First-principles data

(010)-oriented GeSi₂ surface (space group No. 74), 5.8 Å thick hydrogen-passivated film by HSE06@PBE => theoretical lowest direct band-gap energy E_dir 2.012 eV
(0001)-oriented tripotassium phosphide surface (space group No. 194), 4.9 Å thick film by GGA-PBEsol => theoretical lowest direct band-gap energy E_dir 0.583 eV
orthorhombic Sb2Se3 (space group Pnma) by PBE0@PBE => theoretical lowest direct band-gap energy E_dir 1.882 eV; vs experiment: smallest direct gap 1.22 eV
(112̄0)-oriented PbCaTe₂ surface (space group No. 166), 4.5 Å thick film by PBE0@PBE => theoretical lowest direct band-gap energy E_dir 3.718 eV